First-principles data

- scheelite-type AgTcO4 in I41/a, (112) surface, ending in O over O, O and O: r2SCAN surface energy γ 0.25 J/m2
- Sc2Cr4Si5 in Ibam, (010) surface, ending in Si over Cr: r2SCAN surface energy γ 1.85 J/m2
- orthorhombic CsNbB2O6(110) surface in Pmn2_1, outermost layer a half-occupied layer of O, subsurface B, a half-occupied layer of O and O: r2SCAN surface energy γ 0.75 J/m2
- tetragonal ScMgGa2(001) surface in P4/mmm, outermost layer a half-occupied layer of ScMg, subsurface 2 Ga: r2SCAN surface energy γ 1.67 J/m2
- orthorhombic Sc4C5(201) surface in Pbam, outermost layer C, subsurface ScC: r2SCAN surface energy γ 1.15 J/m2
- tetragonal ZrVSi(100) surface in P4/nmm, outermost layer ZrVSi, subsurface ZrVSi: r2SCAN surface energy γ 2.55 J/m2
- BaY2Si2O7F2 in P-1, (10-3) surface, ending in half a plane of O over half a plane of O and F: r2SCAN surface energy γ 0.80 J/m2
- MgZr6N in P-1, (031) surface, ending in 3 Zr over MgN: r2SCAN surface energy γ 1.60 J/m2
- Sc2Co3Ir in R-3m, (01-12) surface, ending in half a plane of Co over Sc: r2SCAN surface energy γ 2.10 J/m2
- AlB2-type magnesium diboride(0001) surface in P6/mmm, outermost layer a half-occupied layer of Mg, subsurface 2 B: r2SCAN surface energy γ 2.09 J/m2
- orthorhombic RuIrO4(010) surface in Cmmm, outermost layer O, subsurface RuIrO2: r2SCAN surface energy γ 1.57 J/m2
- BaSr2ZnO4 in Cmcm, (001) surface, ending in half a plane of BaZnO over O: r2SCAN surface energy γ 0.99 J/m2
- monoclinic Y5Ir2(110) surface in C2/c, outermost layer Y, subsurface Ir: r2SCAN surface energy γ 1.23 J/m2
- tetragonal Mn3Co(101) surface in I4/mmm, outermost layer a half-occupied layer of Mn, subsurface Mn, Mn and Co: r2SCAN surface energy γ 2.18 J/m2
- Cu3Au-type TiPt3(100) surface, outermost layer a half-occupied layer of Pt, subsurface TiPt: r2SCAN surface energy γ 2.31 J/m2
- hexagonal silicon diphosphate (SiP2O7) in P6_3/m, (0001) surface, outermost layer a half-occupied layer of Si, subsurface 3 O: r2SCAN surface energy γ 1.25 J/m2
- tetragonal Co5Al4Ge(001) surface in P4/mmm, outermost layer a half-occupied layer of Ge, subsurface Co: r2SCAN surface energy γ 1.67 J/m2
- In2TeS2 in I41md, (110) surface, ending in In over half a plane of S and Te: r2SCAN+rVV10 surface energy γ 0.60 J/m2
- monoclinic NaUP3O11(100) surface in P2_1/c, outermost layer 2 O, subsurface O: r2SCAN surface energy γ 0.62 J/m2
- L21 ScNi2Al(110) surface, outermost layer ScNi2Al, subsurface ScNi2Al: r2SCAN surface energy γ 1.62 J/m2
- monoclinic Ti3Te4(40-1) surface in C2/m, outermost layer a half-occupied layer of TiTe2, subsurface Ti: r2SCAN+rVV10 surface energy γ 0.67 J/m2
- trigonal molybdenum sulfoselenide (MoSeS) in P-3m1, (0001) surface, outermost layer S, subsurface Mo: r2SCAN+rVV10 surface energy γ 0.19 J/m2
- orthorhombic scandium(II) oxide (ScO) in Pmmn, (101) surface, outermost layer 2 O, subsurface O: r2SCAN surface energy γ 0.94 J/m2
- Bi12NiO20 in I23, (301) surface, ending in Bi over Bi and 3 O: r2SCAN surface energy γ 0.55 J/m2